BaSrH2Br4 [Pm] | LDA (remark: doubtful: it includes the strain energy of another functional's geometry) | E_f: -1.9 eV/atom